{"formula": "YSnSe2O", "sg": "Cmme, #67", "case": "Gd at the Y position, 1 in 6", "xc": "HSE06+D3(BJ)", "remark": "doubtful: it includes the strain energy of another functional's geometry", "substitution energy E_sub [eV]": 0.28}
{"formula": "Ti4Co7Ge6", "sg": "Im-3m", "case": "Ir substituting for Ge, 1 in 12", "xc": "HSE06", "remark": "doubtful: it includes the strain energy of another functional's geometry", "substitution energy E_sub [eV]": 0.45}